First-principles data

DFT-r2SCAN run on SrNbTeO6 [P-31c, #163] finished: wavelength of the reflectance dip = 480 nm, reflectivity at the bottom of the spectral dip = 5 %
DFT-r2SCAN run on Sc3Ni2Al [Fd-3m, #227] finished: wavelength of the reflectance dip = 440 nm, reflectivity at the bottom of the spectral dip = 49 %
DFT-r2SCAN run on SrZn3Al2 [P6/mmm, #191] finished: wavelength of the reflectance dip = 580 nm, reflectivity at the bottom of the spectral dip = 65 %
DFT-r2SCAN run on Zr2MoRh [Fm-3m, #225] finished: wavelength of the reflectance dip = 520 nm, reflectivity at the bottom of the spectral dip = 49 %